With r2SCAN+rVV10, we obtain for the band of the bend of OH bonded to Si (mixed with the Si-O stretch of OH bonded to Si; one mode per cell) at the reacting site after the step O-HfCl3* + H2S → O-HfCl2(SH)* + HCl (earlier: HfCl4 binds at O-H and loses Cl as HCl) on α-cristobalite SiO2(101) with 4.9 single silanols per nm² (1.6 nm² cell) (remark: the product may have lower forms) a proportion of the band due to the named motion of 68 %.
Calculations on the band of the rock of CH3 bonded to Si (mixed with the antisymmetric Si-C stretch of CH3 bonded to Si; the 3rd highest in wavenumber of 3 such; one mode per cell) at the reacting site after the step N-H* + SiMe3(NMe2) → N-SiMe3* + HNMe2 on AlN(10-10), with one NH2 on each top Al and one H on each top N (0.9 nm² cell) with r2SCAN+rVV10 (remark: the product may have lower forms) yield a proportion of the band due to the named motion of 67 %.
With r2SCAN+rVV10, we obtain for the band of the rock of CH3 bonded to C (mixed with the skeletal bend at Al bonded to C and three O; the 4th highest in wavenumber of 4 such; one mode per cell) at the reacting site before the step O-AlMe(OiPr)* + H2O → O-Al(OH)(OiPr)* + CH4 (earlier: AlMe2(OiPr) monomer binds at O-H and loses Me as CH4) on amorphous InGaZnO4 with a surface OH density of 6.9 nm⁻² (1.2 nm² per periodic cell) (remark: one small patch, and a learned potential made the glass) a proportion of the band due to the named motion of 20 %.
Calculations on the band of the rock of CH2 bonded to two Mo and N (mixed with the twist of CH2 bonded to two Mo and N; one mode per cell) at the reacting site after the step NMe2* → MeN=CH2* + H* (earlier: NMe2 is adsorbed alone) on uncovered (110) face of molybdenum (1.1 nm² per periodic cell) with r2SCAN+rVV10 (remark: the product may have lower forms) yield a proportion of the band due to the named motion of 71 %.
Calculations on the band of the bend of BH bonded to B and Si (the higher in wavenumber of 2 such; one mode per cell) at the reacting site after the step Si-H* + B2H6 → Si-B2H5* + H2 on H–Si(100)(2×1) with one Si–H bond per dimer atom (1.2 nm² per periodic cell) with r2SCAN+rVV10 (remark: the product may have lower forms) yield a proportion of the band due to the named motion of 71 %.
With r2SCAN+rVV10, we obtain for the band of the bend of OH bonded to Ga (mixed with the rock of CH3 bonded to Si; the lower in wavenumber of 2 such; 2 modes per cell) at the reacting site after the step O-H* + SiMe3(NMe2) → O-SiMe3* + HNMe2 on GaAs(110) passivated with one OH group on every outermost Ga and one H atom on every outermost As (1.4 nm² per periodic cell) (remark: the product may have lower forms) a proportion of the band due to the named motion of 78 %.
Calculations on the band of the rock of NH2 bonded to Si (mixed with the motion of the slab's own bonds; one mode per cell) at the reacting site before the step N-Hf(NH2)(NMe2)2* + NH3 → N-Hf(NH2)2(NMe2)* + HNMe2 (earlier: Hf(NMe2)4 binds at N-H and loses NMe2 as HNMe2, then NH3 replaces the grafted group's NMe2 with NH2, releasing HNMe2) on β-Si3N4(0001) with 6.0 NH2 and 6.0 NH per nm² (1.5 nm² cell) with r2SCAN+rVV10 yield a proportion of the band due to the named motion of 57 %.
Calculations on the band of the antisymmetric deformation of CH3 bonded to C (mixed with the C-O stretch of O bonded to C and Ru; bend of CH bonded to two C and Ru; the 2nd highest in wavenumber of 3 such; one mode per cell) at the reacting site after the step Cu(acac)2 → Cu(acac)* + acac* on bare Ru(0001) (1.0 nm² cell) with r2SCAN+rVV10 (remark: the product may have lower forms) yield a proportion of the band due to the named motion of 23 %.
Calculations on the band of the rock of CH3 bonded to Si and W (mixed with the rock of CH3 bonded to Si; the higher in wavenumber of 2 such; one mode per cell) at the reacting site after the step SiMe3(NMe2) → SiMe3* + NMe2* on uncovered (110) face of tungsten (1.1 nm² per periodic cell) with r2SCAN+rVV10 (remark: the product may have lower forms) yield a proportion of the band due to the named motion of 59 %.
Calculations on the band of the bend of OH bonded to Hf (one mode per cell) at the reacting site before the step O-H* + O-MoO2Cl* → (O)2MoO2* + HCl (earlier: MoO2Cl2 binds at O-H and loses Cl as HCl) on hydroxyl-terminated monoclinic HfO2(-111) with 2.3 terminal and 2.3 bridged OH per nm² (1.3 nm² per periodic cell) with r2SCAN+rVV10 (remark: other bonds also changed, which the equation doesn't show) yield a proportion of the band due to the named motion of 76 %.
With r2SCAN+rVV10, we obtain for the band of the skeletal bend at C bonded to Co, Ir and O (mixed with the skeletal bend at Co bonded to six C and three Ir; skeletal bend at Ir bonded to C, Co and 9 Ir; the 2nd highest in wavenumber of 3 such; one mode per cell) at the reacting site after the step CoCp(CO)2 → Co(C5H5)(CO)* + CO* on uncovered (111) face of iridium (1.0 nm² per periodic cell) (remark: the product may have lower forms) a proportion of the band due to the named motion of 50 %.
With r2SCAN+rVV10, we obtain for the band of the rock of CH3 bonded to N (the highest in wavenumber of 3 such; 3 modes per cell) at the reacting site after the step O-H* + Hf(NMe2)4 → O-Hf(NMe2)3* + HNMe2 on hydroxylated MgO(111) at a bridging-OH coverage of 13.1 per nm² (0.9 nm² per periodic cell) (remark: the product may have lower forms) a proportion of the band due to the named motion of 73 %.
Calculations on the band of the skeletal bend at C bonded to three C and Ru (the lower in wavenumber of 2 such; 2 modes per cell) at the reacting site after the step Ru(dmbd)(CO)3 → Ru(dmbd)(CO)2* + CO* (dmbd = 2,3-dimethylbutadiene) on uncovered (111) face of aluminum (1.1 nm² per periodic cell) with r2SCAN+rVV10 (remark: the product may have lower forms) yield a proportion of the band due to the named motion of 42 %.
Calculations on the band of the rock of CH3 bonded to N (mixed with the antisymmetric deformation of CH3 bonded to N; the highest in wavenumber of 3 such; 3 modes per cell) at the reacting site after the step O-H* + Hf(NMe2)4 → O-Hf(NMe2)3* + HNMe2 on Si0.5Ge0.5(100) decorated with OH on each dimer's Si atom and H on its Ge atom, zigzag along the row (1.2 nm² per periodic cell) with r2SCAN+rVV10 (remark: one random arrangement of the alloy; the product may have lower forms) yield a proportion of the band due to the named motion of 60 %.
With r2SCAN+rVV10, we obtain for the band of the bend of OH bonded to two Al and Hf (the lower in wavenumber of 2 such; 2 modes per cell) at the reacting site after the step O-H* + HfBr4 → O-HfBr3* + HBr on hydroxylated α-Al2O3(0001) (15.3 bridging OH/nm²) (1.4 nm² per periodic cell) (remark: the product may have lower forms) a proportion of the band due to the named motion of 78 %.